Calculated properties

Formula, Space group, Case, Theory, Result, experimental value
monoclinic PbSiSnSr2, Pm, -, LDA (VWN), electronic density of states near the Fermi level (within about 0.2 eV) 0.420 states/eV per atom, -
rhombohedral Al5NP3Sb, R3m, -, HSE, electronic density of states near the Fermi level (within about 0.2 eV) 0.071 states/eV per atom, -
RhGe2, I4/mcm, -, HISS, electronic density of states near the Fermi level (within about 0.2 eV) 0.313 states/eV per atom, -
rhombohedral InNSc, R-3m, -, rMS-RPBEl, electronic density of states near the Fermi level (within about 0.2 eV) 0.286 states/eV per atom, -
Ag, Fm-3m, -0.8% uniaxial strain along [111], WC, "electronic density of states near the Fermi level (within about 0.2 eV) 0.269 states/eV per atom; ⟨v_F⟩ 14.03 10⁵ m/s; polarization-averaged intraband plasma energy 9.060 eV; ħω_p,ab 9.046 eV; ħω_p,c 9.088 eV; ρ_0λ averaged over transport directions 8.556 10⁻¹⁶ Ω m²", "unstrained Ag (Fm-3m): plasma energy 9 eV (approximate, Drude plasma energy), plasma energy 9.12 eV (Drude model), plasma energy 9.2 eV (optical constants)"
hexagonal NRuW2, P-6m2, -, MS-PBEl, electronic density of states near the Fermi level (within about 0.2 eV) 0.486 states/eV per atom; ⟨v_F⟩ 4.115 10⁵ m/s, -
Si5C4Ge, Cm, -, HSE, electronic density of states near the Fermi level (within about 0.2 eV) 0.078 states/eV per atom, -
orthorhombic SSc3Se2, Immm, under uniaxial strain of +2% in the [001] direction, GGA-PBEsol, electronic density of states near the Fermi level (within about 0.2 eV) 0.533 states/eV per atom; strain energy 2.175 meV per atom; uniaxial stress (tension positive) 1.887 GPa, -